DFT results

PBEsol gives the ruthenium phosphide RuP$_4$ (C222$_1$) (remark: without LO-TO splitting) a top zone-centre optical mode of 523 cm-1.